DFT results

CsBC$_4$N$_4$ (space group C2/c, no. 15), V$_{C}^{0}$, calculated in a cell of 40 atoms by mTASK => computed largest energy gap near the Fermi level 6.208 eV, computed HOMO-LUMO energy gap ΔE$_{HL}$ 6.208 eV
RhNi$_4$ (space group I4/mmm, no. 139), (101)-oriented surface, slab thickness = 10.0 Å by DFT (r2SCAN) => DOS near E$_F$ (about ±0.2 eV) 1.027 states/eV per atom, spin polarisation near the Fermi level -63.07 %, largest single-site spin moment (m$_{max}$) 0.964 Bohr magnetons